[r²SCAN+rVV10] monoclinic Cu2CdSiTeSe3 in Cm: calculated VBM–CBM gap = 0.7 eV
[hybrid DFT (HSE06)] K3SmO3 in Imma (remark: 4f levels left out): calculated VBM–CBM gap = 2.6 eV
[DFT (r2SCAN)] monoclinic Pd5Au2 in C2/m: calculated VBM–CBM gap = 0.0 eV
[DFT (r2SCAN)] hexagonal GdIr3B2 in P6/mmm: calculated VBM–CBM gap = 0.0 eV